Crystal; Symmetry; Case; Method; Isotropic ¹³C hyperfine coupling a [MHz]; Axial ¹³C hyperfine coupling b (A∥ = a + 2b) [MHz]; Net spin on the atom (in its Voronoi cell) [electrons]
4H-carborundum; #186; Sc_Si-Al_Si complex, 4H polytype, charge -1, spin 1/2, on the hexagonal site of Si and the quasi-cubic site of Si, about Cs symmetry, nucleus: C with 3 Si at 1.85 Å and 1 Al at 1.95 Å, 3.08 Å from the atom with the most spin, mean of 2 alike; DD-PBE0 on HSE06 geometries; 4.62; 3.09; 0.026
C; Fd-3m; S on C's site next to Si on C's site, charge -1, spin 1/2, about Cs symmetry, nucleus: C with 4 C at 1.53 to 1.55 Å, 2.36 Å from the atom with the most spin, mean of 2 alike; PBEsol on HSE06 geometries; 24.2; 0.92; 0.017